DFT results

RbGdCl4 in P-1 by r2SCAN+rVV10 -> nearest neighbours (Gd–Cl) 2.66 Å, nearest neighbours (Rb–Cl) 3.21 Å
Hg2V3Cl8 in C2/m by r2SCAN+U+rVV10 -> nearest neighbours (V–Cl) 2.36 Å, nearest neighbours (Hg–Hg) 3.39 Å
SrZnOSe in Cmc21 by r2SCAN -> nearest neighbours (Zn–O) 1.93 Å, nearest neighbours (Sr–O) 2.43 Å, nearest neighbours (Zn–Se) 2.52 Å
BiSbTe3 in P21/m by r2SCAN+rVV10 -> nearest neighbours (Sb–Te) 2.98 Å, nearest neighbours (Bi–Te) 3.01 Å
SrCu2In2 in C2/m by r2SCAN -> nearest neighbours (Cu–Cu) 2.56 Å, nearest neighbours (Cu–In) 2.64 Å, nearest neighbours (Sr–Cu) 3.09 Å
α-PbTeO3 by r2SCAN -> nearest neighbours (Te–O) 1.87 Å, nearest neighbours (Pb–O) 2.26 Å
ordered Sr1.5Ca3.5Ga2 in C2/m by r2SCAN -> nearest neighbours (Ca–Ga) 3.09 Å, nearest neighbours (Sr–Ga) 3.46 Å
K3(AsF6)Cl2 in C2/m by r2SCAN -> nearest neighbours (As–F) 1.74 Å, nearest neighbours (K–F) 2.84 Å, nearest neighbours (K–Cl) 2.94 Å
C11H11F2NO3 in P21 by r2SCAN+rVV10 -> nearest neighbours (H–N) 1.02 Å, nearest neighbours (H–O) 1.06 Å, nearest neighbours (C–H) 1.08 Å, nearest neighbours (C–O) 1.22 Å, nearest neighbours (C–F) 1.36 Å, nearest neighbours (C–C) 1.39 Å
La2Ag3Al4Sn in P-4m2 by r2SCAN -> nearest neighbours (Ag–Al) 2.51 Å, nearest neighbours (Al–Sn) 2.76 Å, nearest neighbours (La–Al) 3.38 Å
Mg2ZnGa5 in Pbam by r2SCAN -> nearest neighbours (Zn–Ga) 2.84 Å, nearest neighbours (Mg–Ga) 2.87 Å
TaNb6Ni6 in R-3m by r2SCAN -> nearest neighbours (Ni–Ni) 2.41 Å, nearest neighbours (Ta–Ni) 2.54 Å, nearest neighbours (Nb–Nb) 2.60 Å, nearest neighbours (Nb–Ni) 2.68 Å
C6H8K2O8 in P21/c by r2SCAN+rVV10 -> nearest neighbours (H–O) 0.99 Å, nearest neighbours (H–C) 1.09 Å, nearest neighbours (C–O) 1.26 Å, nearest neighbours (K–O) 2.63 Å
C12H8N2O7S in Cc by r2SCAN+rVV10 -> nearest neighbours (C–H) 1.08 Å, nearest neighbours (O–N) 1.22 Å, nearest neighbours (C–C) 1.38 Å, nearest neighbours (C–O) 1.40 Å, nearest neighbours (O–S) 1.43 Å
Mg3RhBi in Pm by r2SCAN -> nearest neighbours (Mg–Rh) 2.62 Å, nearest neighbours (Rh–Bi) 2.73 Å, nearest neighbours (Mg–Mg) 2.89 Å
Mg3Ag12Ga in P4/mmm by r2SCAN -> nearest neighbours (Ag–Ag) 2.87 Å, nearest neighbours (Ag–Ga) 2.87 Å, nearest neighbours (Mg–Ag) 2.91 Å
Tl3TeS3 in C2/m by r2SCAN+rVV10 -> nearest neighbours (Te–S) 2.39 Å, nearest neighbours (Tl–S) 2.80 Å
SrRu2Ga2C in P4/mmm by r2SCAN -> nearest neighbours (Ru–C) 2.05 Å, nearest neighbours (Ru–Ga) 2.58 Å, nearest neighbours (Sr–C) 2.88 Å
ScPdAg2 in F-43m by r2SCAN -> nearest neighbours (Pd–Ag) 2.83 Å, nearest neighbours (Sc–Ag) 2.83 Å, nearest neighbours (Sc–Pd) 2.83 Å
Sc6RhBi2 in P-62m by r2SCAN -> nearest neighbours (Sc–Rh) 2.70 Å, nearest neighbours (Sc–Bi) 3.06 Å
Rh2AlSi in Cmcm by r2SCAN -> nearest neighbours (Rh–Si) 2.38 Å, nearest neighbours (Rh–Al) 2.64 Å
Cs3KCu2As2 in Pm by r2SCAN+rVV10 -> nearest neighbours (Cu–As) 2.31 Å, nearest neighbours (K–As) 3.50 Å, nearest neighbours (Cs–As) 3.56 Å, nearest neighbours (Cs–Cu) 3.57 Å, nearest neighbours (Cs–K) 3.59 Å
LaC6N9 in Cmcm by r2SCAN -> nearest neighbours (C–N) 1.17 Å, nearest neighbours (La–N) 2.58 Å
Nb2Rh3Pd3 in Pmmm by r2SCAN -> nearest neighbours (Nb–Rh) 2.70 Å, nearest neighbours (Rh–Pd) 2.73 Å, nearest neighbours (Pd–Pd) 2.74 Å
VMnIrGa in I-4m2 by r2SCAN -> nearest neighbours (Mn–Ga) 2.67 Å, nearest neighbours (V–Ir) 2.67 Å, nearest neighbours (V–Mn) 2.67 Å
C13H12ClCuN9S in Cmc21 by r2SCAN+rVV10 -> nearest neighbours (N–H) 1.02 Å, nearest neighbours (C–H) 1.07 Å, nearest neighbours (C–N) 1.18 Å, nearest neighbours (C–S) 1.63 Å, nearest neighbours (Cu–N) 2.02 Å, nearest neighbours (H–Cl) 2.10 Å
VF3 in C2/c by r2SCAN+U -> nearest neighbours (V–F) 1.92 Å
LiTl3Te2Se6 in C2/m by r2SCAN+rVV10 -> nearest neighbours (Li–Se) 2.76 Å, nearest neighbours (Te–Se) 2.79 Å, nearest neighbours (Tl–Se) 3.16 Å
RbTl2TaSe4 in I-42m by r2SCAN+rVV10 -> nearest neighbours (Ta–Se) 2.40 Å, nearest neighbours (Tl–Se) 3.18 Å, nearest neighbours (Rb–Se) 3.42 Å
Ta4Nb2Si3C3 in C2/c by r2SCAN -> nearest neighbours (Ta–C) 2.19 Å, nearest neighbours (Nb–C) 2.22 Å, nearest neighbours (Nb–Si) 2.64 Å
PaHSBr in R3m by r2SCAN+rVV10 -> nearest neighbours (Pa–H) 2.25 Å, nearest neighbours (Pa–S) 2.73 Å, nearest neighbours (H–Br) 2.92 Å
Pr6Fe13Au in I4/mcm by r2SCAN -> nearest neighbours (Fe–Fe) 2.45 Å, nearest neighbours (Pr–Fe) 3.02 Å, nearest neighbours (Pr–Au) 3.18 Å